{"compound": "C₁₂H₁₃CuN₃O₈", "space_group": "P1̄", "method": "r2SCAN+rVV10 shifted to the HSE06 gap", "refractive index at 589 nm (at 51° from b)": 1.50, "refractive index at 589 nm (at 38° from a)": 1.86, "refractive index at 589 nm (at 37° from c)": 1.91}
{"compound": "KScGeTe₃", "space_group": "P2₁/m", "method": "r2SCAN+rVV10 shifted to the HSE06 gap", "refractive index at 589 nm (along b)": 3.64, "refractive index at 589 nm (at 32° from c)": 3.20, "refractive index at 589 nm (at 52° from a)": 3.75}